Simulation summary

crystal  space group  functional  main component V_zz of the EFG tensor at Cs [×10²¹ V/m²]  cesium electric field gradient (EFG) asymmetry parameter  Cs quadrupolar coupling magnitude [MHz]  highest Cs NQR frequency [MHz]  main component V_zz of the EFG tensor at Zn [×10²¹ V/m²]  zinc electric field gradient (EFG) asymmetry parameter
Cs2Zn3RhF12  R-3m  r2SCAN  0.68  0.15  0.056  0.012  7.71  0.11